Compound	Space group	Case	Functional	Result
C6H8Al2O4	P-1, no. 2	-	rVV10	longest distance from H to its first shell of neighbours 1.097 Å
C11H7N	P21, no. 4	+0.75% biaxial strain in the (001) plane	r2SCAN+D3(BJ)	longest distance from H to its first shell of neighbours 1.085 Å
C12H12O4	C2/m	at 1.5 GPa	r2SCAN+D3(BJ)	longest distance from H to its first shell of neighbours 1.087 Å; change in volume -7.825 %
C2H6Cl2SO	P21, no. 4	at 4 GPa	r2SCAN+D3(BJ)	longest distance from H to its first shell of neighbours 1.087 Å; change in volume -18.42 %
C18H16N4O2	P-1, no. 2	at 6 GPa	r2SCAN+D3(BJ)	longest distance from H to its first shell of neighbours 1.089 Å; change in volume -18.92 %
C6H3F3	C2/c, no. 15	at 3 GPa	r2SCAN+D3(BJ)	longest distance from H to its first shell of neighbours 1.077 Å; change in volume -15.12 %
C16H12N8Se2	P-1, no. 2	-	HSE06+D3	longest distance from H to its first shell of neighbours 1.085 Å
C3H3N7S3	P-1, no. 2	at 1.5 GPa	HSE06+D3	longest distance from H to its first shell of neighbours 1.091 Å; change in volume -10.62 %
C7H6ClNO2	P-1, no. 2	at 6 GPa	HSE06+D3	longest distance from H to its first shell of neighbours 1.084 Å; change in volume -21.04 %
Na2H11PO8	Pmn21, no. 31	+3% uniaxial strain along [100]	r2SCAN+D3(BJ)	longest distance from H to its first shell of neighbours 1.411 Å; mean transverse strain -0.796 %
benzene I (C6H6)	-	+2.25% biaxial strain in the (010) plane	r2SCAN+D3(BJ)	longest distance from H to its first shell of neighbours 1.084 Å; strain normal to the (010) plane -2.162 %
C4H5N3O2	P1	at 6 GPa	r2SCAN+D3(BJ)	longest distance from H to its first shell of neighbours 1.083 Å; change in volume -18.38 %